formula  system  functional  bond-breaking B···Br distance [Å]  Mayer bond order (MBO) of the B–Br bond being broken  bond-breaking H···Cl distance [Å]  Mayer bond order (MBO) of the H–Cl bond being broken  interatomic distance R(B-Cl) of the incipient bond [Å]  MBO(B···Cl) for the bond being formed
gas-phase protonolysis TS for BBr2Cl + HCl → BBrCl2 + HBr  singlet pathway  ωB97X-D3(BJ)  2.17  0.82  1.56  0.45  1.97  0.85